Calculated properties

Compound & System & Theory & Remark & Fermi level, counted upwards from the conduction band minimum, at which the ion takes two electrons and parts into a neutral O vacancy and a distant ion (charge +1) [eV] \\
\hline
Cl occupying the oxygen site in underdense a-InGaZnO$_4$ (ρ = 5.24 g cm⁻³) & O site, d(O–Zn) = 1.99, 2.00 Å and d(O–In) = 2.05, 2.16 Å in the pristine structure & HSE06 (relaxed in HSE06) & a learned potential made the glass; not checked against measurements; one site in one model; includes a lasting rearrangement of the glass & 0.21 \\
a-InGaZnO (In:Ga:Zn = 1:3:2) with one O atom replaced by Cl & on a threefold-coordinated O site with Ga (1.82, 1.88 Å) and Zn (1.94 Å) neighbors in the pristine host & HISS & a learned potential made the glass; not checked against measurements; one site in one model & -0.20 \\